crystal; system; functional; remark; reaction barrier with respect to the adsorbed reactant [eV]; energy of the TS referenced to the separated reactants [eV]; reverse barrier from the adsorbed products [eV]; overall activation energy with desorption included, taken as the largest climb from any state to a later one [eV]
α-cristobalite SiO2(101) with 4.9 single silanols per nm²; "etch step (*NH)3SiF + HF(g) + NH3(g) → (*NH)2SiF2 + *NH2 + NH3(g) (HF breaking the Si-N back bond, with NH3 as the proton's relay; NH in place of three of the site's O neighbours), 1.63 nm² cell"; HSE06-D3(BJ)//r²SCAN+rVV10; "r2SCAN+rVV10 missed its lab check on barriers; a higher saddle may lie on the way; the saddle covers only a later part of the step; the saddle covers only part of the step"; 0.97; -0.53; 0.51; 1.07